First-principles data

| crystal | symmetry | system | functional | remark | result |
|---|---|---|---|---|---|
| amorphous Ga-Zn oxide (Ga:Zn = 1:2) | - | Zn atom (neighbours O at 1.93, 1.93 and 1.99 Å; H at 1.70 Å; nearest metal Ga at 2.95 Å; 1.7 Å from the defect) at interstitial H (charge -1; as H on metal; nearest metals Zn at 1.7 Å, Ga at 1.7 Å, Ga at 2.7 Å, Zn at 2.8 Å and Zn at 3.1 Å) | LAK ΔSCF on r2SCAN geometries | not checked against measurements; a learned potential made the glass; usually not the lowest form at this charge; without the cell's charged background, about 0.2 eV higher per unit of positive charge | Zn 2p binding energy relative to the average for zinc in the defect-free film 0.11 eV |
| beta-Ga2O3 | C2/m | S on O's site next to Zn on Ga's site, charge -1, on the O site with 3 Ga at 1.84 to 1.94 Å and the Ga site with 4 O at 1.84 to 1.87 Å, atom: Zn with 3 O at 1.89 to 1.93 Å and 1 S at 2.21 Å, part of the defect | HSE06 ΔSCF on r2SCAN geometries | such values missed their lab check, which had only other elements | Zn 2p core-level binding energy shift relative to substitutional Zn on the Ga site in charge state -1 0.24 eV |
| amorphous In-Ga-Zn-O (In:Ga:Zn = 4:1:1) | - | Zn atom (neighbours O at 1.92, 2.06 and 2.13 Å; H at 1.56 Å; nearest metal Ga at 2.93 Å; 1.56 Å from the defect) at interstitial H (charge -1; as H on metal; nearest metals Zn at 1.6 Å, In at 2.4 Å, Ga at 2.9 Å, In at 3.0 Å and In at 3.0 Å) | HSE06 ΔSCF on r2SCAN geometries | not checked against measurements; a learned potential made the glass; usually not the lowest form at this charge; without the cell's charged background, about 0.2 eV higher per unit of positive charge | Zn 2p binding energy relative to the average for zinc in the defect-free film -0.25 eV |
| amorphous Ga-Zn-O with Ga:Zn = 1:1 | - | Zn atom (neighbours O at 1.93, 1.93 and 2.06 Å; H at 1.74 Å; nearest metal Zn at 2.76 Å; 1.74 Å from the defect) at interstitial H (charge -1; as H on metal; nearest metals Zn at 1.7 Å, Zn at 1.8 Å, Zn at 2.3 Å, Zn at 2.4 Å and Zn at 2.7 Å) | r2SCAN ΔSCF | not checked against measurements; a learned potential made the glass; usually not the lowest form at this charge; includes a lasting rearrangement of the glass; without the cell's charged background, about 0.2 eV higher per unit of positive charge | Zn 2p binding energy relative to the average for zinc in the defect-free film 0.08 eV |